First-principles data

formula & space group & method & remark & energy of formation [eV per atom] \\
\hline
Mg4Pd5Bi & P4/mmm & r2SCAN & - & -0.61 \\
cubic ReRa2AgO6 & Fm-3m & SCAN & doubtful: it includes the strain energy of another functional's geometry & -2.14 \\
trigonal Al2CuNi3Hf2 & P3m1 & PBEsol & - & -0.59 \\
monoclinic Si3Ge2Sn & Cm & r2SCAN & - & 0.07 \\
orthorhombic HCdOF & Pmn2_1 & LDA & - & -1.70 \\
Rh4CuNiAl6 & C2/m & r²SCAN+rVV10 & - & -0.89 \\
triclinic ordered ZrS0.5Se1.5 & P-1 & rev-vdW-DF2 & - & -1.44 \\
monoclinic Cu2RbFrTe2 & Cm & MS-B86bl & doubtful: it includes the strain energy of another functional's geometry & -0.59 \\
hexagonal Ga4MgBa & P6/mmm & PBEsol & - & -0.36 \\
rhombohedral SnZnO3 & R32 & PBEsol & - & -1.58 \\
NbAsSe5 & P21/m & HSE06+D3(BJ) & doubtful: it includes the strain energy of another functional's geometry & -0.45 \\
scheelite LuLiF4 & - & PET-MAD-S 1.6+D3(BJ) (machine-learned potential) & - & -4.06 \\
monoclinic Ti6PbSrO14 & Pm & MACE-MPA-0+D3(BJ) (machine-learned potential) & - & -3.10 \\
monoclinic CsCOF3 & P2_1/c & HSE06 & - & -2.11 \\
hexagonal In2MgP2 & P6_3/mmc & PBEsol & - & -0.29 \\
monoclinic Ir3Se2Te4 & C2/m & SevenNet-l3i5 (machine-learned potential) & - & -0.30 \\